{"formula": "rhombohedral BiAlO3", "sg": "#161", "xc": "PW91", "calculated smallest direct gap [eV]": 3.081}